First-principles data

With r²SCAN, we obtain for a (0 0 1)-oriented K₆Hf₁₂N₁₇ surface [P2/m] a surface energy per unit area of 0.38 J/m².

With r²SCAN, we obtain for a (0 1 0)-oriented Ni₃Al₂Si₃ surface [Pmmn] (non-spin-polarized) a surface energy per unit area of 1.60 J/m².

With r²SCAN, we obtain for the (21-31) surface of MnW6O12 [R-3] a surface energy per unit area of 1.60 J/m².

With r²SCAN, we obtain for a (1 1 1)-oriented Hf₅Ta₃N₁₂ surface [I2₁3] a surface energy per unit area of 1.41 J/m².